Simulation summary

Task: estimate the r2SCAN+rVV10 result for wurtzite-type ZnO with magnesium on 25% of the cation sites, segregated to every second (0001) plane (unstressed, Zn36Mg12O48 simulation cell, collective (uniform) polarization switching through a layered hexagonal intermediate structure).
Answer: Ps along c (ΔP/2) 83.1 μC cm⁻², mean anion displacement relative to the cations 1.213 Å and Z* of an anion averaged over its travel -2.00 e

Q: What does LDA give for orthorhombic Pca2₁ HfO2 ((001) film, biaxial strain ε = -3%, uniform switching, oxygen passing through the cation planes via the Pbcm structure) (remark: not checked against measurements)?
A: The Ps along c (ΔP/2) is 67.0 μC cm⁻².